[r²SCAN+rVV10 on rev-vdW-DF2 geometries] pristine TiC(100), ordered monolayer of the amine C12H27N (R-NH2 → RNH2*, R = dodecyl) (remark: not checked against measurements; a small difference, which magnifies errors): reaction energy per added molecule (on going from 3.57 to 4.29 per nm², negative if favourable) = -1.2 eV, reaction energy per added molecule (on going from 4.29 to 5.36 per nm², negative if favourable) = -1.7 eV
[rev-vdW-DF2] bare tetragonal SrTiO3(001), TiO2-ended, ordered monolayer of the phosphonic acid C10H6F17O3P (R-PO(OH)2 → RPO3H* + H*, R = 1H,1H,2H,2H-perfluorodecyl, H* on a surface anion) (remark: not checked against measurements; a small difference, which magnifies errors): reaction energy per added molecule (on going from 1.65 to 2.20 per nm², negative if favourable) = -3.1 eV, reaction energy per added molecule (on going from 2.20 to 3.30 per nm², negative if favourable) = -3.9 eV
[rev-vdW-DF2] pristine NiAl(110), ordered monolayer of the alkyne C6H10 (R-C≡CH → RCC* + ½ H2, R = butyl) (remark: not checked against measurements; a small difference, which magnifies errors): reaction energy per added molecule (on going from 3.46 to 4.33 per nm², negative if favourable) = -1.9 eV
[BEEF-vdW on rev-vdW-DF2 geometries] (111) face of bare silver, ordered monolayer of the amine C8H19N (R-NH2 → RNH2*, R = octyl) (remark: not checked against measurements; a small difference, which magnifies errors; at one density or more, not every molecule is bonded to the surface): reaction energy per added molecule (on going from 3.97 to 4.63 per nm², negative if favourable) = -0.4 eV, reaction energy per added molecule (on going from 4.63 to 5.56 per nm², negative if favourable) = -0.9 eV
[r²SCAN+rVV10 on rev-vdW-DF2 geometries] (111) face of bare gold, ordered monolayer of the amine C18H39N (R-NH2 → RNH2*, R = octadecyl) (remark: not checked against measurements; without the herringbone reconstruction; a small difference, which magnifies errors; at one density or more, not every molecule is bonded to the surface): reaction energy per added molecule (on going from 3.92 to 4.58 per nm², negative if favourable) = -1.3 eV, reaction energy per added molecule (on going from 4.58 to 5.49 per nm², negative if favourable) = -2.9 eV
[rev-vdW-DF2] bare AlN(10-10), ordered monolayer of the thiol C11H24OS (R-SH → RS* + H*, R = 11-hydroxyundecyl, H* on a surface anion) (remark: not checked against measurements; a small difference, which magnifies errors): reaction energy per added molecule (on going from 2.59 to 3.24 per nm², negative if favourable) = -3.8 eV, reaction energy per added molecule (on going from 3.24 to 4.32 per nm², negative if favourable) = -4.0 eV
[rev-vdW-DF2] clean θ-TaN(0001) (Ta-terminated), ordered monolayer of the thiol C12H26S (R-SH → RS* + ½ H2, R = dodecyl) (remark: not checked against measurements; the uncoated surface has a lower, rebuilt form; a small difference, which magnifies errors): reaction energy per added molecule (on going from 3.84 to 4.48 per nm², negative if favourable) = -3.9 eV, reaction energy per added molecule (on going from 4.48 to 5.38 per nm², negative if favourable) = -1.9 eV
[r²SCAN+rVV10 on rev-vdW-DF2 geometries] bare rutile GeO₂(110), ordered monolayer of C6H6O (R-OH → RO* + H*, R = phenyl, H* on a surface anion) (remark: not checked against measurements; sensitive to the slab's thickness; a small difference, which magnifies errors): reaction energy per added molecule (on going from 2.80 to 3.74 per nm², negative if favourable) = -0.9 eV